Compound & System & Method & Remark & Anharmonic frequency (Morse estimate) [1/cm] \\
\hline
OH-terminated α-cristobalite SiO$_{2}$(101) with 4.9 single Si-OH groups per nm² & band of the O-H stretch of weakly hydrogen-bonded OH bonded to Si (one mode per cell) at the reacting site before the step O-H* + Hf(NEtMe)4 → O-Hf(NEtMe)3* + HNEtMe, cell area 1.6 nm² & r2SCAN+rVV10 & such values missed their lab check in r2SCAN+rVV10; rough for a hydrogen-bonded group & 3500 \\
β-Si$_{3}$N$_{4}$(0001) with 6.0 NH$_{2}$/nm² and 6.0 NH/nm² & band of the symmetric N-H stretch of weakly hydrogen-bonded NH2 bonded to Si (7 modes per cell) at the reacting site before the step N-H* + MoF6 → N-MoF5* + HF, cell area 1.5 nm² & r2SCAN+rVV10 & such values missed their lab check in r2SCAN+rVV10; rough for a hydrogen-bonded group & 3340 \\
(10-10) surface of AlN with one NH$_{2}$ group bonded to each outermost aluminum and one hydrogen atom to each outermost nitrogen & band of the antisymmetric N-H stretch of weakly hydrogen-bonded NH2 bonded to Al (6 modes per cell) at the reacting site before the step N-H* + HfCl4 → N-HfCl3* + HCl, cell area 0.9 nm² & r2SCAN+rVV10 & rough for a hydrogen-bonded group & 3395 \\